Formula, Symmetry, System, Method, Remark, Energy of formation [eV per atom], experiment
Ta₃NbCr₈, P-4m2, -, BEEF-vdW, doubtful: it includes the strain energy of another functional's geometry, -0.08, -
VSn2TaTe5Se3, Pm, -, PET-OMat-S (machine-learned potential), doubtful: it includes the strain energy of another functional's geometry, -0.30, -
Sn₂SiGeO₈, I-4m2, -, r2SCAN, -, -2.02, -
CoCuAl, P21/m, -, r2SCAN, -, -0.17, -
Ti₅Re₃, Pmm2, -, PBEsol, -, -0.23, -
SbAsTe3, C2/m, "sheet, 1 layer", r²SCAN+D3(BJ), -, 0.06, -
NiBiTe, Pmn2₁, -, MACE-MPA-0 (machine-learned potential), -, -0.20, -
Sc₂FeSiGe, C2/m, -, r2SCAN, -, -0.72, -
Zn₄SnSi₃P₈, C2, -, r2SCAN, -, -0.35, -
Bi₄O₇, P-1, -, r2SCAN, -, -1.23, -
CoNi₂Ga₆, P-3m1, -, HSE06, doubtful: it includes the strain energy of another functional's geometry, -0.22, -
α-gallium(III) oxide, R-3c, -, r2SCAN, -, -2.07, Ga2O3 (C2/m): formation enthalpy -1089.8 kJ/mol (298 K)
Mg₅Zn₄, I4/mmm, -, HSE06, doubtful: it includes the strain energy of another functional's geometry, 0.01, -
NaCl-type gadolinium phosphide, -, -, SCAN+rVV10, doubtful: it includes the strain energy of another functional's geometry, -1.72, -
YZrCu₂Ga₂, P-6m2, -, vdW-DF2, doubtful: it includes the strain energy of another functional's geometry, -0.36, -
In5PAs4, I4/mmm, -, r²SCAN+SOC, doubtful: it includes the strain energy of another functional's geometry, -0.14, -
BaSrW₂O₈, I-4, -, mBEEF, -, -2.92, -
ZrTe5, Cmcm, -, r²SCAN+rVV10, -, -0.57, -
Ba₂SrAlO, P4/mmm, -, r2SCAN, -, -1.22, -
In₂SiS₃, P-1, -, r²SCAN+rVV10, doubtful: it includes the strain energy of another functional's geometry, -0.61, -
Pd₃Cu₄, R-3, -, SevenNet-0 (machine-learned potential), -, -0.11, -
BaAg2Al2, P4/nmm, -, r2SCAN, -, -0.21, -
Rh₂AgSi, P4/mmm, -, PBEsol, -, -0.49, -
YZn2Al2, I4/mmm, -, HSE06, -, -0.44, -
TaIr₅, Cmmm, -, BLYP, doubtful: it includes the strain energy of another functional's geometry, -0.37, -
WAs, Cmcm, -, rVV10, doubtful: it includes the strain energy of another functional's geometry, 0.37, -
Y₂Sc₂Ge₂N, I4/mmm, -, HSE06, doubtful: it includes the strain energy of another functional's geometry, -1.33, -
CuHg2GaS4, I-4, -, PBEsol, -, -0.41, -
Cu21SiGe2, Immm, -, PBEsol, -, -0.03, -
CoNi2Al2, R-3m, -, MACE-MPA-0 (machine-learned potential), -, -0.25, -
CaHgSn, P6₃mc, -, MACE-MPA-0 (machine-learned potential), -, -0.52, -
KRhSe₂, R-3m, -, PET-MAD-S 1.6 (machine-learned potential), -, -0.88, -